## Cs2BrClF4 (space group P2/m)
HSE06 results
remark: doubtful: it includes the strain energy of another functional's geometry
energy of mixing from CsClF2 and CsBrF2 in the Pnnm structure: 0.597 meV/atom